SrNiSn<sub>3</sub> [#107] by PBE => density 6.61 g/cm^3, energy above the convex hull of competing phases -25 meV atom⁻¹, cohesive energy (E<sub>coh</sub>) 3.61 eV atom⁻¹, electronic density of states at the Fermi level N(E<sub>F</sub>) 0.39 per eV per atom
Cs<sub>2</sub>YIO<sub>6</sub> [#225] by r²SCAN+rVV10 => density 6.31 g/cm^3, cohesive energy (E<sub>coh</sub>) 4.25 eV atom⁻¹
MgInAlTe<sub>4</sub> [#82] by r²SCAN+rVV10 => density 4.79 g/cm^3, energy above the convex hull of competing phases -2 meV atom⁻¹, cohesive energy (E<sub>coh</sub>) 3.25 eV atom⁻¹
Y2Co3Al [P63/mmc] by r2SCAN => density 6.30 g/cm^3, energy above the convex hull of competing phases 37 meV atom⁻¹, cohesive energy (E<sub>coh</sub>) 4.56 eV atom⁻¹, electronic density of states at the Fermi level N(E<sub>F</sub>) 0.59 per eV per atom
Ti<sub>4</sub>WSi<sub>3</sub> [#162] by r2SCAN => density 6.30 g/cm^3, energy above the convex hull of competing phases -9 meV atom⁻¹, cohesive energy (E<sub>coh</sub>) 5.83 eV atom⁻¹, electronic density of states at the Fermi level N(E<sub>F</sub>) 0.46 per eV per atom
UPdAs [#194] by r2SCAN => density 11.12 g/cm^3, energy above the convex hull of competing phases 5 meV atom⁻¹, cohesive energy (E<sub>coh</sub>) 5.05 eV atom⁻¹, electronic density of states at the Fermi level N(E<sub>F</sub>) 0.50 per eV per atom
MoRuB<sub>4</sub> [#59] by r2SCAN => density 7.28 g/cm^3, energy above the convex hull of competing phases 18 meV atom⁻¹, cohesive energy (E<sub>coh</sub>) 6.48 eV atom⁻¹, electronic density of states at the Fermi level N(E<sub>F</sub>) 0.19 per eV per atom
MgAc<sub>2</sub>ZrO<sub>6</sub> [#148] by r2SCAN => density 8.03 g/cm^3, cohesive energy (E<sub>coh</sub>) 6.74 eV atom⁻¹
TlBOF<sub>2</sub> [#62] by r2SCAN => density 6.24 g/cm^3, cohesive energy (E<sub>coh</sub>) 5.06 eV atom⁻¹
lithium niobate-type magnesium metatitanate by r2SCAN => density 3.92 g/cm^3, energy above the convex hull of competing phases 21 meV atom⁻¹, cohesive energy (E<sub>coh</sub>) 6.20 eV atom⁻¹; vs measured: MgTiO3 (R-3): density = 3.85 g/cm³
Co<sub>7</sub>Be<sub>3</sub>B<sub>8</sub> [#191] by r2SCAN => density 6.40 g/cm^3, energy above the convex hull of competing phases 49 meV atom⁻¹, cohesive energy (E<sub>coh</sub>) 5.44 eV atom⁻¹, electronic density of states at the Fermi level N(E<sub>F</sub>) 0.27 per eV per atom
TaV2C2 [Cmcm] by r2SCAN => density 9.42 g/cm^3, energy above the convex hull of competing phases 169 meV atom⁻¹, cohesive energy (E<sub>coh</sub>) 7.00 eV atom⁻¹, electronic density of states at the Fermi level N(E<sub>F</sub>) 0.52 per eV per atom
barium titanium sulfide [#36] by r²SCAN+rVV10 => density 4.09 g/cm^3, energy above the convex hull of competing phases -26 meV atom⁻¹, cohesive energy (E<sub>coh</sub>) 5.25 eV atom⁻¹
La<sub>8</sub>P<sub>3</sub>I<sub>9</sub> [#12] by r²SCAN+rVV10 => density 5.38 g/cm^3, cohesive energy (E<sub>coh</sub>) 4.64 eV atom⁻¹, electronic density of states at the Fermi level N(E<sub>F</sub>) 0.491 per eV per atom
NaMn<sub>2</sub>SbTe [#109] by r2SCAN => density 4.60 g/cm^3, energy above the convex hull of competing phases 18 meV atom⁻¹, cohesive energy (E<sub>coh</sub>) 3.03 eV atom⁻¹
Hf5ZnTe2 [I4/mcm] by r²SCAN+rVV10 => density 12.45 g/cm^3, energy above the convex hull of competing phases 49 meV atom⁻¹, cohesive energy (E<sub>coh</sub>) 5.49 eV atom⁻¹, electronic density of states at the Fermi level N(E<sub>F</sub>) 0.52 per eV per atom
LiMn<sub>2</sub>Cl<sub>4</sub> [#164] by r²SCAN+U+rVV10 => density 2.81 g/cm^3, energy above the convex hull of competing phases 102 meV atom⁻¹
Li2CoCrO4 [R-3m] by r²SCAN+U => density 4.71 g/cm^3, energy above the convex hull of competing phases 6 meV atom⁻¹
VRh<sub>2</sub>Al<sub>2</sub> [#99] by r2SCAN => density 7.75 g/cm^3, energy above the convex hull of competing phases 7 meV atom⁻¹, cohesive energy (E<sub>coh</sub>) 5.48 eV atom⁻¹, electronic density of states at the Fermi level N(E<sub>F</sub>) 0.27 per eV per atom
SnB6 [Pm-3m], no spin by PBE => density 4.11 g/cm^3, cohesive energy (E<sub>coh</sub>) 5.64 eV atom⁻¹
NbGa<sub>4</sub> [#129] by PBE => density 7.39 g/cm^3, cohesive energy (E<sub>coh</sub>) 3.73 eV atom⁻¹, electronic density of states at the Fermi level N(E<sub>F</sub>) 0.20 per eV per atom
TlPdF<sub>3</sub> [#221] by r2SCAN => density 7.68 g/cm^3, energy above the convex hull of competing phases -45 meV atom⁻¹, cohesive energy (E<sub>coh</sub>) 3.44 eV atom⁻¹; vs measured: density = 7.67 g/cm³ (perovskite, X-ray)
ordered BiI<sub>0.5</sub>Cl<sub>0.5</sub> [#12] by r²SCAN+rVV10 => density 6.83 g/cm^3, energy above the convex hull of competing phases 18 meV atom⁻¹, cohesive energy (E<sub>coh</sub>) 2.52 eV atom⁻¹
K<sub>2</sub>OsAs<sub>2</sub> [#72] by r2SCAN => density 4.76 g/cm^3, energy above the convex hull of competing phases 131 meV atom⁻¹, cohesive energy (E<sub>coh</sub>) 3.45 eV atom⁻¹, electronic density of states at the Fermi level N(E<sub>F</sub>) 0.68 per eV per atom